Calculated properties

crystal  case  theory  remark  result
SiO2 on the polar faces of 4H-SiC  Si atom (bonded to 3 C at 1.83 to 1.88 Å; 3.5 Å from the defect's centre; 0.9 Å into the 4H-SiC from the interface at the Si face (0001) of 4H-SiC) at a C dangling bond (backed by three Si, a C adatom over a second-layer C) with N in place of the C (charge -1; spin moment 1 μB; 0.3 Å into the amorphous SiO2 from the interface at the Si face (0001) of 4H-SiC) in a stack  HSE06 ΔSCF  atoms' shifts narrowly missed their lab check; one small model of the interface; the mean of any spin-split line; its carriers may lie in a trap of the stack's own; atoms move off their sites; the frozen core made Si's shifts 12% too large in test molecules  core-level Si 2p binding-energy shift (relative to the same atom without the defect) -0.86 eV
SiO2/Si(110) stack  Si atom (bonded to 1 H at 1.51 Å, 1 O at 1.68 Å and 2 Si at 2.32 to 2.35 Å; bonded to the added H; 0.3 Å into the Si from the interface) at interstitial H (charge -1; 1.1 Å into the amorphous SiO2 from the interface) in a stack  PBEsol ΔSCF on HSE06 geometries  atoms' shifts narrowly missed their lab check; one small model of the interface; the frozen core made Si's shifts 12% too large in test molecules  core-level Si 2p binding-energy shift (relative to the same atom without the defect) -0.62 eV; initial-state part of the Si 2p shift (relative to the same atom without the defect) -0.75 eV; final-state (screening) part of the Si 2p shift (relative to the same atom without the defect) 0.13 eV